Calculated properties

ZnHgTi2O6 [R3] / DFT-PBEsol / atomic volume 11.1 A^3/atom
PbSiCSn [#160] / DFT (r2SCAN) / density 6.792 g cm⁻³ / average distance from each atom to its closest neighbor 2.224 Å / lattice parameter a 3.450 Å / cell parameter along the c axis 26.04 Å / ⟨d⟩ from the Pb site to its 4 NNs 3.370 Å
SiGe5 [#186] / TASK / directionally averaged hole effective mass (harmonic mean) 0.111 mₑ
TiMoPtAl [#47] / DFT-PBEsol / incompressibility 202 GPa
In3GaAlN5 [R3m] / DFT (r2SCAN) (remark: without LO-TO splitting) / highest Γ-point phonon frequency 779 1/cm
Cu2FeBr4 [#121] / HSE03 / atomic volume 27.3 A^3/atom
Zn5Pb [R32], on the lattice of Ni5Pb / DFT (r2SCAN) / calculated VBM–CBM gap 0.00 eV
Ge2Te5 [#12], at the lattice parameters of Sn2Te5 / hybrid DFT (HSE06) / calculated VBM–CBM gap 1.04 eV